crystal & space group & method & adsorption energy of whole H2 in RPBE [eV] \\
\hline
monoclinic Zr$_{2}$Ta$_{3}$Si$_{4}$(100) surface & P2$_{1}$/c & RPBE & -0.14 \\